Simulation summary

Crystal	System	Method	Remark	Result
Zn-doped GaAlAs2 (P-4m2, 3.12% of Ga sites substituted, 3.4×10²⁰ cm⁻³)	ordered alloy, neutral dopants in a periodic supercell, undoped r2SCAN lattice parameters, without SOC	TASK on r2SCAN geometries	the same calculation in HSE06 missed its lab check	calculated hole-induced band gap change in the pristine host (jellium model, equal carrier density) 0.007 eV; m*h,opt of the undoped host at matched carrier density with jellium compensation 0.465 m_0; unscreened plasma energy of the undoped host at the same hole concentration with a jellium background 1.01 eV
Se-doped InAlP2 (P4̅m2), 1.56% Se_P, 3.4×10²⁰ cm⁻³	ordered alloy, neutral dopants in a periodic supercell, undoped r2SCAN lattice parameters, without SOC	DFT-r2SCAN	the same calculation in HSE06 missed its lab check	calculated Δ(EC − EV) of the pristine host with the same density n of jellium-compensated electrons -0.005 eV
Mg-substituted SiGe (F-43m, Ge-site dopant fraction 6.25%, dopant concentration 1.5×10²¹ cm⁻³)	ordered alloy, neutral dopants in a periodic supercell, undoped r2SCAN lattice parameters, without SOC	LAK on r2SCAN geometries	the same calculation in HSE06 missed its lab check	calculated hole-induced band gap change in the pristine host (jellium model, equal carrier density) 0.059 eV; m*h,opt of the undoped host at matched carrier density with jellium compensation 0.410 m_0; unscreened plasma energy of the undoped host at the same hole concentration with a jellium background 3.14 eV
cubic SiC (3C, F-43m) with 3.12% of the silicon atoms replaced by selenium (1.5×10²¹ cm⁻³)	ordered neutral dopants, r2SCAN lattice parameters of the pristine host, site symmetry -43m, spin-orbit coupling neglected	LAK on r2SCAN geometries	the same calculation in HSE06 missed its lab check; another form is close in energy, and other methods may prefer it	calculated Δ(EC − EV) of the pristine host with the same density n of jellium-compensated electrons -0.103 eV; optical effective mass m*_opt of the dopant-free host with as many extra electrons and a uniform neutralizing background 0.414 m_0; unscreened free-carrier plasma energy of the undoped crystal with as many electrons and a uniform neutralising background 3.17 eV
Cl_O-doped TiO2 anatase (I41/amd) at 0.781% O-site occupancy (4.6×10^20 cm^-3)	neutral dopants repeated periodically, r2SCAN lattice constants of the undoped host, site symmetry m (Cs), SOC neglected	LAK on r2SCAN geometries	the same calculation in HSE06 missed its lab check; another form is close in energy, and other methods may prefer it	calculated Δ(EC − EV) of the pristine host with the same density n of jellium-compensated electrons 0.021 eV; optical effective mass m*_opt of the dopant-free host with as many extra electrons and a uniform neutralizing background 0.802 m_0; unscreened free-carrier plasma energy of the undoped crystal with as many electrons and a uniform neutralising background 0.886 eV
H-doped InGaZnO4 (R3m, 1% of O sites, 4.9×10²⁰ cm⁻³)	separate Ga and Zn layers, neutral dopants (periodic supercell), site neighbored by 1 Ga and 3 Zn, pristine r2SCAN lattice, spin-orbit coupling excluded	DFT-r2SCAN	the same calculation in HSE06 missed its lab check	calculated Δ(EC − EV) of the pristine host with the same density n of jellium-compensated electrons -0.001 eV; blue shift of the absorption edge of the undoped host at the same electron concentration in jellium 0.795 eV; optical effective mass m*_opt of the dopant-free host with as many extra electrons and a uniform neutralizing background 0.354 m_0; unscreened free-carrier plasma energy of the undoped crystal with as many electrons and a uniform neutralising background 1.38 eV
bromine-doped ZnTe (F-43m) with a dopant concentration of 2.8×10²⁰ atoms/cm³ (1.56% of the tellurium replaced)	non-SOC calculation, ordered array of charge-neutral dopants, undoped r2SCAN+rVV10 cell parameters	TASK on r2SCAN geometries	the same calculation in HSE06 missed its lab check	calculated Δ(EC − EV) of the pristine host with the same density n of jellium-compensated electrons -0.006 eV
In2O3 (Ia-3) with P on 3.12% of the In sites (9.5×10²⁰ cm⁻³)	periodic array of neutral dopants, site beside 6 O, at the undoped r2SCAN lattice, site symmetry 2, no spin-orbit coupling	TASK on r2SCAN geometries	the same calculation in HSE06 missed its lab check	calculated Δ(EC − EV) of the pristine host with the same density n of jellium-compensated electrons -0.107 eV; blue shift of the absorption edge of the undoped host at the same electron concentration in jellium 1.535 eV; optical effective mass m*_opt of the dopant-free host with as many extra electrons and a uniform neutralizing background 0.458 m_0; unscreened free-carrier plasma energy of the undoped crystal with as many electrons and a uniform neutralising background 2.40 eV